{"compound": "NiAgCu6", "space_group": "#6", "system": "neutral B_i defect, 32-atom cell, from the pure elements", "method": "r²SCAN", "E_f [eV]": 0.85}
{"compound": "Pd4Ag3Te", "space_group": "I4/mmm", "system": "neutral Ag vacancy (14-fold site), 32-atom cell, from the pure elements", "method": "MS-B86bl", "remark": "doubtful: it includes the strain energy of another functional's geometry", "E_f [eV]": 1.20}
{"compound": "LiBrF4", "space_group": "#82", "system": "neutral Br_i defect, 48-atom cell, from the pure elements", "method": "r2SCAN+D4", "E_f [eV]": 2.17}
{"compound": "CaInAlS4", "space_group": "Cmcm", "system": "neutral In-on-Al antisite, 28-atom cell, from the pure elements", "method": "GGA-PBEsol", "E_f [eV]": 1.43}
{"compound": "In5GaAs3Sb3", "space_group": "#8", "system": "neutral V_Sb defect (next to 4 In), 36-atom cell, from the pure elements", "method": "r²SCAN", "remark": "doubtful", "E_f [eV]": 2.21}
{"compound": "Y3Au2Ag3", "space_group": "#157", "system": "neutral H_i defect, 24-atom cell, from the pure elements", "method": "MACE-MPA-0 (machine-learned potential)", "E_f [eV]": -0.28}
{"compound": "Zr5Ti3N4", "space_group": "#25", "system": "neutral O_i defect, 36-atom cell, from the pure elements", "method": "HSE", "remark": "doubtful: it includes the strain energy of another functional's geometry", "E_f [eV]": -4.67}
{"compound": "Co4ZnGa3", "space_group": "#123", "system": "neutral Ga_Co defect (next to 4 Ga and 4 Zn), 32-atom cell, from the pure elements", "method": "PET-OMat-S (machine-learned potential)", "E_f [eV]": 1.11}
{"compound": "As2Te5", "space_group": "#12", "system": "neutral V_Te defect (2-fold site), 35-atom cell, As-rich", "method": "MACE-MPA-0 (machine-learned potential)", "remark": "doubtful: it includes the strain energy of another functional's geometry", "E_f [eV]": 0.13}
{"compound": "W2SeTe3", "space_group": "P-6m2", "system": "neutral Se vacancy, 48-atom cell, from the pure elements", "method": "rev-vdW-DF2", "remark": "doubtful: it includes the strain energy of another functional's geometry", "E_f [eV]": 3.80}
{"compound": "CaMg8Al4", "space_group": "C2/m", "system": "neutral Al-on-Mg antisite (14-fold site), 26-atom cell, from the pure elements", "method": "r²SCAN", "E_f [eV]": 0.21}
{"compound": "POF", "space_group": "P21", "system": "neutral O vacancy, 36-atom cell, from the pure elements", "method": "r2SCAN+D4", "remark": "doubtful: it includes the strain energy of another functional's geometry", "E_f [eV]": 4.11}
{"compound": "Ta2Nb2Mn", "space_group": "#139", "system": "neutral V_Nb defect, 25-atom cell, from the pure elements", "method": "HSE", "remark": "doubtful: it includes the strain energy of another functional's geometry", "E_f [eV]": 2.99}
{"compound": "Mg9In4", "space_group": "#87", "system": "neutral V_Mg defect (site 1 of 3), 39-atom cell, Mg-rich", "method": "r²SCAN", "remark": "doubtful", "E_f [eV]": 0.68}
{"compound": "CaPd7", "space_group": "#225", "system": "neutral V_Pd defect (next to 2 Ca and 10 Pd), 32-atom cell, Pd-rich", "method": "r2SCAN+SOC", "remark": "doubtful", "E_f [eV]": 1.02}
{"compound": "Ca3Mg2Al", "space_group": "#65", "system": "neutral V_Ca defect (next to 3 Al, 6 Ca and 5 Mg), 36-atom cell, from the pure elements", "method": "DFT-LDA", "remark": "doubtful: it includes the strain energy of another functional's geometry", "E_f [eV]": 1.70}
{"compound": "Nb5MoSn2", "space_group": "P-4m2", "system": "neutral Nb vacancy (site 1 of 2), 32-atom cell, from the pure elements", "method": "SG4", "remark": "doubtful: it includes the strain energy of another functional's geometry", "E_f [eV]": 3.05}
{"compound": "In5Ga2Te5Se2", "space_group": "#1", "system": "neutral V_Se defect (next to 6 In), 42-atom cell, from the pure elements", "method": "DFT-LDA", "remark": "doubtful: it includes the strain energy of another functional's geometry", "E_f [eV]": 1.70}
{"compound": "TaP", "space_group": "#109", "system": "neutral P_i defect, 36-atom cell, P-rich", "method": "OFR2", "remark": "doubtful: it includes the strain energy of another functional's geometry", "E_f [eV]": 4.36}
{"compound": "BaSrAg2Sb2", "space_group": "#164", "system": "neutral V_Sb defect, 24-atom cell, from the pure elements", "method": "MS0", "remark": "doubtful: it includes the strain energy of another functional's geometry", "E_f [eV]": 3.17}
{"compound": "LiYF4", "space_group": "I41/a", "system": "neutral Li-on-Y antisite, 24-atom cell, from the pure elements", "method": "HSE", "remark": "doubtful: the cell, or its vacuum, may be too small for this result", "E_f [eV]": 13.84}
{"compound": "LiCd2AlSe4", "space_group": "#82", "system": "neutral Li_Cd defect (site 2 of 2), 40-atom cell, from the pure elements", "method": "HSE", "remark": "doubtful: it includes the strain energy of another functional's geometry", "E_f [eV]": 0.83}
{"compound": "ScRu2Ge2", "space_group": "#139", "system": "neutral Ge_i defect, 25-atom cell, from the pure elements", "method": "PET-OMat-S (machine-learned potential)", "E_f [eV]": 1.73}
{"compound": "PdAu7Ag4", "space_group": "P-1", "system": "neutral Ag-on-Au antisite (site 4 of 4), 24-atom cell, from the pure elements", "method": "OFR2", "remark": "doubtful: it includes the strain energy of another functional's geometry", "E_f [eV]": -0.04}